Q: What does r2SCAN + transition-state theory with a kT/h prefactor give for an O vacancy near the interface of SiO2 on Si(001) (model 2) (0.3 Å into the amorphous SiO2 from interface 1, total charge +1, reaction: among the atoms of Si-H-Si, a step that breaks Si-H and forms Si-Si and O-H) (remark: one path at one site in one model; a more direct path may be much lower; not checked against measurements)?
A: The log10 of the zero-point-corrected forward rate per second (at 125 °C) is -16.9, the log10 of the zero-point-corrected forward rate per second (at 400 °C) is -4.5, the log10 of the zero-point-corrected reverse rate per second (at 125 °C) is -4.0 and the log10 of the zero-point-corrected reverse rate per second (at 400 °C) is 3.1.

Task: estimate the HSE06 + transition-state theory with a kT/h prefactor result for a near-interface C dangling bond with three Si neighbours in SiO2 on the polar 4H-SiC surfaces (0.8 Å into the 4H-SiC from interface 2, the C face, (000-1), of 4H-SiC against SiO2, total charge 0, reaction: C-H + H′2 → C-H′ + HH′) (remark: one path at one site in one model; this method missed its lab check).
Answer: log10 of the zero-point-corrected forward rate per second (at 125 °C) -31.7, log10 of the zero-point-corrected forward rate per second (at 400 °C) -13.2, log10 of the zero-point-corrected reverse rate per second (at 125 °C) -31.4 and log10 of the zero-point-corrected reverse rate per second (at 400 °C) -13.1

Task: estimate the HISS + transition-state theory with a kT/h prefactor result for a •N=Si2 center near the interface of Si4O5N2 on Si(001) (3.7 Å into the amorphous Si4O5N2 from interface 2, total charge 0, reaction: N-H → bare N + H on a nearby anion) (remark: one path at one site in one model; not checked against measurements).
Answer: log10 of the zero-point-corrected forward rate per second (at 125 °C) -25.7, log10 of the zero-point-corrected forward rate per second (at 400 °C) -9.7, log10 of the zero-point-corrected reverse rate per second (at 125 °C) 8.6 and log10 of the zero-point-corrected reverse rate per second (at 400 °C) 10.6

Q: What does HISS + transition-state theory with a kT/h prefactor give for V_O near the a-HfO2/a-InGaZn4O7 interface (5.4 Å into the amorphous HfO2 from interface 1, total charge +1, reaction: H in the O vacancy → the vacancy + H on a nearby anion) (remark: one path at one site in one model; not checked against measurements)?
A: The log10 of the zero-point-corrected forward rate per second (at 125 °C) is -15.9, the log10 of the zero-point-corrected forward rate per second (at 400 °C) is -3.9, the log10 of the zero-point-corrected reverse rate per second (at 125 °C) is 8.0 and the log10 of the zero-point-corrected reverse rate per second (at 400 °C) is 10.2.

Q: What does HSE06 + transition-state theory with a kT/h prefactor give for V_O near the a-Al2O3/a-InGaZn4O7 interface (6.4 Å into the amorphous InGaZn4O7 from interface 1, total charge 0, reaction: the O vacancy + H2 → 2 H on its cations) (remark: one path at one site in one model; not checked against measurements)?
A: The log10 of the zero-point-corrected forward rate per second (at 125 °C) is 1.1, the log10 of the zero-point-corrected forward rate per second (at 400 °C) is 6.2, the log10 of the zero-point-corrected reverse rate per second (at 125 °C) is -1.9 and the log10 of the zero-point-corrected reverse rate per second (at 400 °C) is 4.4.

Task: estimate the HSE06 + transition-state theory with a kT/h prefactor result for oxygen vacancy near the a-SiO2/a-InGaZnO4 interface (model 2) (0.5 Å into the amorphous SiO2 from interface 2, total charge +1, reaction: H in the O vacancy → the vacancy + H on a nearby anion) (remark: one path at one site in one model; not checked against measurements).
Answer: log10 of the zero-point-corrected forward rate per second (at 125 °C) -20.8 and log10 of the zero-point-corrected forward rate per second (at 400 °C) -6.8

Task: estimate the RPBE + transition-state theory with a kT/h prefactor result for a Si dangling bond (backed by three Si, a centre of the Pb family) near the interface of SiO2 on strained Si0.75Ge0.25(110), lattice-matched in-plane to Si (0.9 Å into the Si0.75Ge0.25 from interface 1, total charge 0, reaction: Si• + H2 → Si-H + H) (remark: one path at one site in one model; the released atom ends up bonded, not free; the reactants have a lower arrangement; the same calculation in HSE06 missed its lab check).
Answer: log10 of the zero-point-corrected forward rate per second (at 125 °C) 5.0 and log10 of the zero-point-corrected forward rate per second (at 400 °C) 8.5

Task: estimate the HSE06 + transition-state theory with a kT/h prefactor result for regular network O atom close to the interface of amorphous HfO2 on amorphous InGa3Zn2O8 (0.9 Å into the amorphous HfO2 from interface 2, total charge +1, reaction: O-H → H on another O, sought towards the channel's middle) (remark: one path at one site in one model; the reactants have a lower arrangement; not checked against measurements).
Answer: log10 of the zero-point-corrected forward rate per second (at 125 °C) 8.1 and log10 of the zero-point-corrected forward rate per second (at 400 °C) 10.3

Q: What does HISS + transition-state theory with a kT/h prefactor give for a normal As-As bond close to the interface between Al2O3 and the As-terminated GaAs(001) surface (1.0 Å into the GaAs from interface 1, the upper As-terminated (001) face of GaAs against Al2O3, total charge 0, reaction: As-As + H2 → As-H + H-As) (remark: one path at one site in one model; not checked against measurements)?
A: The log10 of the zero-point-corrected forward rate per second (at 125 °C) is -6.5, the log10 of the zero-point-corrected forward rate per second (at 400 °C) is 1.7, the log10 of the zero-point-corrected reverse rate per second (at 125 °C) is -1.1 and the log10 of the zero-point-corrected reverse rate per second (at 400 °C) is 4.9.

Q: What does HISS + transition-state theory with a kT/h prefactor give for a Si dangling bond (backed by one Ge, one O and one Si) near the interface of SiO2 on Si0.5Ge0.5(001) strained to Si (0.7 Å into the Si0.5Ge0.5 from interface 2, total charge 0, reaction: Si-H → bare Si + H in a nearby bond) (remark: one path at one site in one model; the same calculation in HSE06 missed its lab check)?
A: The log10 of the zero-point-corrected forward rate per second (at 125 °C) is -27.3, the log10 of the zero-point-corrected forward rate per second (at 400 °C) is -10.6, the log10 of the zero-point-corrected reverse rate per second (at 125 °C) is 2.9 and the log10 of the zero-point-corrected reverse rate per second (at 400 °C) is 7.2.

Task: estimate the LC-ωPBE + transition-state theory with a kT/h prefactor result for a Si dangling bond (backed by two Ge and one Si) near the interface of HfO2/SiO2 on Si0.75Ge0.25(001) strained to Si (0.6 Å into the Si0.75Ge0.25 from interface 4, the lower (001) face of Si0.75Ge0.25 against SiO2, total charge 0, reaction: Si• + H2 → Si-H + H) (remark: one path at one site in one model; the released atom ends up bonded, not free; an end point may not be fully relaxed; more than one step, with one saddle converged; the same calculation in HSE06 missed its lab check).
Answer: log10 of the zero-point-corrected forward rate per second (at 125 °C) 1.8 and log10 of the zero-point-corrected forward rate per second (at 400 °C) 6.6

Task: estimate the HISS + transition-state theory with a kT/h prefactor result for a N3≡Si• dangling bond near the Si3N4/GaN polar-face interfaces (1.0 Å into the amorphous Si3N4 from interface 2, the N face, (000-1), of GaN against Si3N4, total charge 0, reaction: Si-H + H′2 → Si-H′ + HH′) (remark: one path at one site in one model; not checked against measurements).
Answer: log10 of the zero-point-corrected forward rate per second (at 125 °C) -11.9, log10 of the zero-point-corrected forward rate per second (at 400 °C) -1.5, log10 of the zero-point-corrected reverse rate per second (at 125 °C) -20.9 and log10 of the zero-point-corrected reverse rate per second (at 400 °C) -6.8